interstitial O in amorphous In-Ga-Zn oxide (In:Ga:Zn = 1:3:6) (at a site where it rests at charge 0 as a peroxide ion, with O bonded to Zn at 1.97 Å, In at 2.19 Å, and O bonded to Ga at 1.86 Å, Zn at 2.13 Å, Zn at 2.23 Å) was studied in HSE06 (remark: a learned potential made the glass; not checked against measurements, and a related check on crystals missed; one site in one model), where its (0/2−) thermodynamic transition level above the valence band edge equals 1.38 eV. Within DD-RSH-CAM, W at the Al position in AlSb (remark: spin-orbit coupling matters here, and is left out; less sure for a partly filled d or f shell) is found to have a (+/0) thermodynamic transition level above the valence band edge of 0.76 eV, a (+/0) thermodynamic transition level below the conduction band edge of 1.03 eV, a (0/−) thermodynamic transition level above the valence band edge of 1.17 eV and a (0/−) thermodynamic transition level below the conduction band edge of 0.62 eV. Within r2SCAN, a nitrogen–silicon divacancy in β-Si₃N₄ (N site, CN = 3 (Si), d_avg = 1.73 Å, M = 3 μB (q = +2), 2 μB (q = +1)) (remark: the same atoms are lower as another defect; the spin is unsure; one charge would lose its carrier to a band; this method missed its lab check) is found to have a (2+/+) thermodynamic transition level above the valence band edge of -0.23 eV and a (2+/+) thermodynamic transition level below the conduction band edge of 5.22 eV. Within HSE06, freestanding monolayer 2H-MoTe₂ with CO at the Te site (remark: the defect holds the carrier little better than the perfect sheet does; such values missed their lab check) is found to have a (−/2−) thermodynamic transition level above the valence band edge of 1.62 eV, a (−/2−) thermodynamic transition level below the conduction band edge of -0.05 eV and a charge-state transition energy E(-1/-2) on the absolute vacuum scale of -3.60 eV.